Formula  Space group  System  experiment  Functional  Resistivity ρ at 300 K [μΩ·cm]
TiTaInC  P-6m2, No. 187  -  -  DFT (PBEsol)  25.0
ZrMoIr6  P4/mmm, No. 123  -  -  DFT (PBEsol)  9.5
WPt2Ni  I-4m2, No. 119  -  -  DFT (r2SCAN)  17.2
Ta2Hf2MoP5  P-6m2, No. 187  -  -  DFT (PBEsol)  82.2
Au  -  -  resistivity = 2.35 μΩ cm (bulk)  DFT (r2SCAN)  2.9
Ir3Zn  P4/mmm, No. 123  -  -  DFT (PBEsol)  7.6
GaAl2N2P  P3m1  -0.75% uniaxial strain along [11-20]  -  DFT (PBEsol)  43.5
HfPd5Zn  P4/mmm, No. 123  -  -  DFT (PBEsol)  12.1